Calculated properties

## Al1 Co1 Fe1 Ga1 Hf2 Ni2 (space group Pmm2)
DFT (PBEsol) results
formation energy per atom: -0.53 eV/atom

## ordered Si₀.₅Sn₀.₂₅Ge₀.₂₅ (space group C2/m)
LAK results
remark: doubtful: it includes the strain energy of another functional's geometry
formation energy per atom: 0.82 eV/atom

## Co3 Pd1 V2 (space group C2)
SOGGA11 results
formation energy per atom: -0.12 eV/atom

## ZrPtSe2Te2 (space group P-3m1)
RPA@r²SCAN results
formation energy per atom: -0.92 eV/atom

## Mo3ReSe4Te4 (space group Pm)
SCAN results
remark: doubtful: it includes the strain energy of another functional's geometry
formation energy per atom: -0.32 eV/atom

## Br4 Li1 Y1 (space group P2/m)
PET-OMAD-S+D3(BJ) (machine-learned potential) results
formation energy per atom: -2.02 eV/atom

## Se4 Sn3 (space group P2₁/c)
rVV10 results
formation energy per atom: -0.32 eV/atom

## Al1 La1 Ni1 (space group P6̄2m)
r2SCAN meta-GGA results
formation energy per atom: -0.51 eV/atom

## AgGaTe2 (space group Ima2)
PET-OMAD-S (machine-learned potential) results
formation energy per atom: -0.16 eV/atom
experiment: AgGaTe2 (I-42d): formation enthalpy = -140.2 kJ/mol

## 51R-SiC
r2SCAN meta-GGA results
formation energy per atom: -0.36 eV/atom
experiment: SiC (3C, F-43m): formation enthalpy = -62.7 kJ/mol (298 K)

## C1 Cu1 N1 (space group P6mm)
r²SCAN+D3(BJ) results
remark: doubtful: it relaxed to a cell whose proportions differ from the given one's by over 8%
formation energy per atom: 0.34 eV/atom
experiment: C1 Cu1 N1 (phase not stated): formation enthalpy = 96.2 kJ/mol (298 K)

## Y3RhPd2Ga3 (space group P-62m)
DFT (PBEsol) results
formation energy per atom: -0.90 eV/atom

## Mg3Nb2S8 (space group C2/m)
r²SCAN-L results
remark: doubtful: it includes the strain energy of another functional's geometry
formation energy per atom: -1.19 eV/atom

## Al3 Au1 Pr1 (space group I4mm)
TM results
formation energy per atom: -0.61 eV/atom

## Pd2 Ti2 V1 Zr3 (space group C2)
DFT (PBEsol) results
formation energy per atom: -0.27 eV/atom

## Au2 Si2 U1 (space group P4/nmm)
PET-OMat-S (machine-learned potential) results
remark: not the ground state
formation energy per atom: -0.20 eV/atom